First-principles data

ScAlN₂ in R3̄m (P = 7.5 GPa) was studied in r²SCAN, where its volume equals 9.6 Å³ per atom.

Within MS0, NiPdSi₄ in P4/mmm is found to have a volume of 14.5 Å³ per atom.